First-principles data

1. monoclinic W6Si3CN2 (space group P2): r²SCAN-L cell volume per atom 13 Å³/atom
2. tetragonal Y2Sb4O8BrCl (space group I4/mmm): DFT-HSE06 electron effective mass m* 0.27 mₑ